Calculated properties

Within r2SCAN meta-GGA, Al3Ni3Ru2Si2 (Amm2) (remark: doubtful: the cell and its end members may not have kept one structure) is found to have an E_mix (ref. Ru2Ni3Al5 and Ru2Ni3Si5, both Cmmm) of -76.31 meV per atom.